Crystal	Symmetry	System	Theory	QTAIM atomic charge of N in the ground state [e]	Shift in the QTAIM atomic charge of N from its value in the defect-free crystal [e]
beta-Si3N4	P6_3/m	Bi_Si center, charge +1, atom: N with 2 Si at 1.72 Å and 1 Bi at 2.02 Å, 2.0 Å from the defect	r²SCAN	-1.90	0.41